First-principles data

[r2SCAN] Ir₃La (R3̄m), pressurized to 4 GPa: volumetric strain = -1.883 %
[PBEsol] TiSnO₂S₂ (Cmmm) (remark: doubtful): directional harmonic mean hole mass ⟨1/mh*⟩⁻¹ = 0.883 m_0
[HSE06@PBE] CsKGe2Cl6 (P4/mmm), at 1.5 GPa: theoretical energy band gap = 0.75 eV
[r2SCAN] cesium hexachlorogermanate (Cs₂GeCl₆) (Fm3̄m): theoretical smallest valence-to-conduction band gap at the same k-point = 2.662 eV
[PBEsol] AlNiRuTa (P4mm): formation enthalpy = -0.45 eV per atom
[PBE+D3(BJ)] WZrSe₂S₂ (P3m1): theoretical energy band gap = 0.00 eV
[PBEsol] AlGa₃In₄N₈ (P4̄), (001) biaxial strain, ε = +2%: (001) out-of-plane strain = -2.601 %
[rev-vdW-DF2] MoZrTe₄ (Pmn2₁): electronic density of states near the Fermi level (within about 0.4 eV) = 0.625 states/eV per atom
[PBE] Ni₂PtFe (P6̄m2), +1.2% [11̄00] uniaxial strain: electronic density of states near the Fermi level (within about 0.2 eV) = 1.085 states/eV per atom, avg. Fermi velocity vF = 2.897 10⁵ m/s, spin polarization around the Fermi energy = -66.17 %, max. atomic spin moment ms = 2.727 μB, strain energy = 1.360 meV/atom, σ (uniaxial, tension positive) = 2.980 GPa
[SevenNet-0 (machine-learned potential)] Y2InGaO6 (P-6m2), -1% biaxial strain in the (10-10) plane: strain energy = 1.711 meV/atom, average in-plane normal stress (+ tensile, − compressive) = -2.005 GPa
[PBEsol] Zn₂Ca₅O₇ (C2/m): formation enthalpy = -2.53 eV per atom
[PBE] Al₉Fe₃Y (C2/m): max. atomic spin moment ms = 1.470 μB
[r2SCAN] MgPd₃ (I4/mmm), at the lattice parameters of Pd₃Tl: theoretical energy band gap = 0.00 eV
[PET-OMAD-S (machine-learned potential)] In3PAs2 (I-4m2): G_Hill = 26.67 GPa, Young's modulus E in the Hill approximation = 69.03 GPa, c11 = 98.41 GPa, c12 = 24.76 GPa, c13 = 44.55 GPa, c33 = 78.69 GPa
[PBE] MoTi₄N₅ (R3̄m), (0001) biaxial strain, ε = -2% (remark: doubtful): electronic density of states near the Fermi level (within about 0.2 eV) = 0.398 states/eV per atom, strain energy = 12.89 meV/atom
[PBEsol] NbTiHf₂O₈ (Cm): net magnetization = 0.04 μB/atom
[PET-OMat-S (machine-learned potential)] WTa (Cmmm), at the lattice parameters of HfW: bulk modulus = 185 GPa
[r2SCAN] Sn₄SeSTe₂ (P4/mmm): theoretical energy band gap = 0.00 eV
[HSE06@PBE] AlInAs₂ (P3m1), under uniaxial strain of +3.6% in the [0001] direction, other dimensions fixed: theoretical smallest valence-to-conduction band gap at the same k-point = 0.758 eV
[PET-MAD-S 1.6+D3(BJ) (machine-learned potential)] GaInSSe (P6̄m2), (0001) biaxial strain, ε∥ = +2%, ε⊥ = 0: strain energy = 6.969 meV/atom, average in-plane normal stress (+ tensile, − compressive) = 2.132 GPa
[HSE06@PBE] Zr₃HfSe₈ (I4̄2m): theoretical energy band gap = 1.54 eV
[PBE] W₂HfS₃Se₃, 2D form: EA = 5.29 eV
[PBEsol] NbTaAsP (Imm2), (010) biaxial strain, ε = +3%: unit cell dimension a = 3.461 Å, cell parameter along the b axis = 3.296 Å, c = 11.81 Å, D_calc = 9.364 g cm⁻³, ⟨dNN⟩ = 2.570 Å, distance from phosphorus to the closest atom in its first coordination shell = 2.551 Å
[vdW-DF2] 1T-TiTe2 (P-3m1): electronic density of states near the Fermi level (within about 0.2 eV) = 0.570 states/eV per atom, avg. Fermi velocity vF = 2.464 10⁵ m/s